Within r2SCAN, Pb₆ZrO₈ in P2₁/c, No. 14 is found to have a volume of 20.3 Å³ per atom.